Calculated properties

- ferroelectric orthorhombic HfO2, (F_O–H_i) defect complex, in its lowest form at each charge: DD-r2SCAN (remark: not checked against measurements) charge-state transition level (0/−2) referenced to the VBM 5.84 eV, pressure derivative of the (0/-2) level position above the valence-band maximum 14 meV/GPa, ∂(E_CBM − ε(0/-2))/∂P -2 meV/GPa